Simulation summary

Q: What does PBEsol ΔSCF on r2SCAN+rVV10 geometries give for a surface Ir atom (bonded to 9 Ir, and to C and Ru of the adsorbate; level with the adsorbate-free surface's top heavy atom) beside reacted Ru(EtCp)2 (split into C14H17Ru (on Ir) and H (on Ir)) on pristine iridium (111) substrate (adsorbate coverage of 0.98 per nm²) (remark: its lab check passed, but had no case like this; other products may be lower)?
A: The binding energy of the Ir 4f7/2 photoemission line (zero at the Fermi level, calibrated using one measured line) is 60.64 eV and the binding energy offset of the iridium 4f7/2 photoemission peak from the substrate's own peak is -0.17 eV.